DFT results

Within GGA-PBEsol, PdCo6 (space group P-3m1, no. 164) (biaxially strained by +1.5% in the (0001) plane, cell otherwise fixed) is found to have a ⟨d_NN⟩ of 2.445 Å, a minimum first-shell distance around Pd of 2.557 Å and a longest Pd bond length in the first coordination shell of 2.647 Å. Within GGA-PBE, ordered Cd0.25Zn0.75S0.5Se0.5 (space group P3m1, no. 156) (+2.4% [1-100] uniaxial strain, lateral dimensions fixed) is found to have a ⟨d_NN⟩ of 2.455 Å, a minimum first-shell distance around Se of 2.483 Å and a longest Se bond length in the first coordination shell of 2.613 Å. Li5SbO5 (space group C2/m) (+3% uniaxial strain along [001], other dimensions held) was studied in GGA-PBEsol, where its ⟨d_NN⟩ equals 1.994 Å, its minimum first-shell distance around Li equals 1.974 Å and its longest Li bond length in the first coordination shell equals 2.236 Å. A sheet of Sn3HfSe8 (in-plane ε_xx = ε_yy = -2%) was studied in GGA-PBEsol, where its ⟨d_NN⟩ equals 2.673 Å, its thickness between the outermost atoms equals 3.307 Å, its minimum first-shell distance around Sn equals 2.680 Å and its longest Sn bond length in the first coordination shell equals 2.740 Å.